Calculated properties

r2SCAN-D4//ωB97X-D3(BJ) gives gaseous NF (name: nitrogen monofluoride) (remark: not checked against measurements) a vertical ionization energy of 12.84 eV, an adiabatic ionization energy of 12.46 eV, an adiabatic electron affinity of 0.09 eV and an anion vertical detachment energy of 0.42 eV.
HISS + transition-state theory with a kT/h prefactor gives a Si dangling bond (backed by three Si, a model of the Pb1 centre) near the interface of SiO2/Si(001) interface (0.6 Å into the Si from interface 2, total charge 0, reaction: Si-H + NH3 → Si-NH2 + H2) (remark: one path at one site in one model; an end point may not be fully relaxed; more than one step, with one saddle converged; not checked against measurements) a log10 of the zero-point-corrected reverse rate per second (at 125 °C) of -8.8 and a log10 of the zero-point-corrected reverse rate per second (at 400 °C) of 0.3.
HSE06 on r2SCAN geometries gives an O atom (bonded to 4 Zn; 3.63 Å from the defect) at interstitial H (charge -1; as H on metal; nearest metals Zn at 1.6 Å, Zn at 1.9 Å, Zn at 2.4 Å, Zn at 2.4 Å and Zn at 2.9 Å) in amorphous In-Zn oxide (In:Zn = 1:5) (remark: such values missed their lab check; a learned potential made the glass; usually not the lowest form at this charge) a quadrupole coupling C_Q of ¹⁷O of -2.42 MHz.
r2SCAN+rVV10 gives the reaction [C5H7O2]* + WCl5 → Cl* + [C5H7O2]WCl4* at a full inhibitor layer of acetylacetone (enol) (bound by Hacac → C5H7O2* + ½ H2; 3.4 per nm²) on TiN (100), bare (1.78 nm² supercell) (remark: not checked against measurements; the adsorbed precursor is ionized, so this holds only at about one per cell) an activation barrier (from the adsorbed state) of 2.05 eV.
LC-ωPBE-D3(BJ)/SMD//B3LYP-D4 gives the aqueous cleavage of the Ge-O bond of Ge(OH)F2-OGe(OH)3 (a cluster model of GeO2) by OH⁻ (3 further explicit waters, etchant at 1 mol/L, associative path) (remark: this method missed its lab check) a Gibbs energy barrier at 25 °C (largest rise from the reactants or any minimum reached first) of 58.2 kJ/mol and a log10 of the Eyring rate per bond in s⁻¹ (25 °C, 1 mol/L of etchant) of 2.6.
r2SCAN+rVV10 gives perovskite CaTiO3:Zr (4 Zr_Ti per 8 f.u.) (single SQS, zero stress, space group P1) (remark: not checked against measurements) an effective coordination number of Ti of 5.4, a largest displacement of Ti from its ideal site of 0.16 Å, a mean bond length of Zr of 2.079 Å, a shortest bond of Zr of 2.047 Å, an effective coordination number of Zr of 6 and a largest displacement of Zr from its ideal site of 0.03 Å.
HSE06 ΔSCF on r2SCAN+rVV10 geometries predicts that a surface O atom (bonded to 2 Ti, and to Mo of the adsorbate; 0.1 Å above the adsorbate-free surface's top heavy atom) beside the adsorbed product of the step MoO2Cl* → MoO2* + Cl* (earlier: MoO2Cl2 dissociates at its bond to Cl) on clean anatase TiO2(101) surface (0.86 nm⁻² coverage) (remark: its lab check passed, but had no case like this; the product may have lower forms) has a core-level O 1s binding energy (from the vacuum level of the adsorbate-free surface, calibrated to one measured line) of 536.37 eV and a core-level O 1s binding-energy shift (relative to the substrate's own line) of 0.73 eV.
rev-vdW-DF2 predicts that an ordered monolayer of the carboxylic acid C5H10O2 (R-COOH → RCOO* + ½ H2, R = butyl) on bare Cu(100) (4.51 molecules per nm², 2 per cell) has a number of gauche bonds in the tails of 0 per cell, a mean number of bonds to the surface of 3 per molecule and a mean bond length from the molecule's O to the surface's Cu of 2.10 Å.
LDA on r2SCAN geometries gives the intrinsic stacking fault on (111) in BN (space group F-43m) (under 2% tensile biaxial strain in the plane) a step in an electron's potential energy across the fault (going towards the cation face) of 0.106 eV.
LDA gives anatase TiO2 with 1 Mg for Ti and 2 Ta for Ti in 16 formula units (lowest arrangement found, stress-free, space group P-4m2, the ideal anatase cell's axes a ≤ b) (remark: the same calculation in PBEsol on the r2SCAN+rVV10 structure missed its lab check) an optical permittivity along a of 6.41, an optical permittivity along b of 6.41 and an optical permittivity along c of 5.80.
binary-encounter-Bethe (BEB) theory on Hartree-Fock orbitals with an ωB97M-V threshold predicts that gaseous Cu(OMe) (name: methoxocopper) (remark: not checked against measurements; Hartree-Fock's electronic state may differ from DFT's) has a total electron-impact ionization cross section at 70 eV of 8.00 Å², a total electron-impact ionization cross section at 100 eV of 8.23 Å², a total electron-impact ionization cross section at 200 eV of 7.36 Å², a total electron-impact ionization cross section at 500 eV of 4.92 Å² and a total electron-impact ionization cross section at 1000 eV of 3.18 Å².
HSE06 predicts that a zinc dopant on a tungsten site (Zn_W) in 2H-WSe2 has a transition level above valence band (0/-1) of 0.33 eV, a transition level below conduction band (0/-1) of 1.18 eV, a transition level above valence band (-1/-2) of 1.15 eV and a transition level below conduction band (-1/-2) of 0.36 eV.